r2SCAN ΔSCF on r2SCAN+rVV10 geometries gives a Ta atom (bonded to 5 I) of gaseous tantalum pentaiodide (TaI5) (isolated molecule) (remark: its lab check passed, but lacked some of these elements; its calibration, in a metal, may not carry over; less sure for a transition metal in a compound) a Ta 4f7/2 BE (vs. E_vac, one-point calibration to experiment) of 32.25 eV. RPBE ΔSCF on r2SCAN+rVV10 geometries predicts that a surface Ta atom (bonded to 5 N, and to C of the adsorbate; 0.7 Å below the adsorbate-free surface's top heavy atom) beside reacted hexafluorobutadiene (split into C4F2 (on N and Ta) and 4 × F (on Ta)) on bare cubic TaN(100), distorted (coverage 0.65 per nm²) (remark: its lab check passed, but had no case like this; the thin slab distorts; the surface is metastable, as it has a lower form; the slab is probably too thin, so it may be 0.4 eV off; its calibration, in a metal, may not carry over; other products may be lower) has a binding energy of the Ta 4f7/2 photoemission line (zero at the Fermi level, calibrated using one measured line) of 23.22 eV.